At the TM level, the (100) surface of Zr2InAl (I-4m2) (10.4 Å film) shows a density of states within about 0.2 eV of the Fermi level of 0.855 states/eV per atom.
According to r2SCAN, a (010) film of YbPd2Si (about 10 Å thick, with Pt for the outermost Pd) (remark: doubtful: the average over energy may be far from the value at the Fermi level itself, and can even change the other way) has a density of states within about 0.2 eV of the Fermi level of 2.600 states/eV per atom.
According to HISS, the (1 1 0) CaNiIn4 surface (Cmcm) (8.5 Å film) has a density of states within about 0.2 eV of the Fermi level of 0.455 states/eV per atom.
At the PBEsol level, the (1 1 1) Sc3Sn surface (Pm-3m) (10.3 Å film) shows a density of states within about 0.2 eV of the Fermi level of 1.881 states/eV per atom.